Calculated properties

DFT-LDA predicts that GeSc₂Te [P-3m1, #164] (remark: doubtful: it includes the strain energy of another functional's geometry) has a relative energy vs. P63/mmc ordering of 145.1 meV per atom.